DFT results

compound & space group & case & theory & IP [eV] \\
\hline
Cs$_{2}$NaCo(CN)$_{6}$ & #14 & (001) surface plane, N-terminated, with a half-occupied layer of Cs and C beneath, from the bulk band edges & r²SCAN & 6.80 \\
TlF3 & Pnma & (031) surface, ending in Tl over 2 F, from the bulk band edges & HSE06 & 10.49 \\
Mg$_{2}$PdO$_{4}$ & #65 & (010) surface plane, O-terminated, with 2 Mg beneath, from the bulk band edges & r²SCAN & 5.71 \\
Ag$_{2}$ZnP$_{2}$O$_{7}$ & #136 & (100) surface plane, AgO$_{2}$-terminated, with AgP$_{2}$O$_{2}$ beneath, from the bulk band edges & r²SCAN & 7.10 \\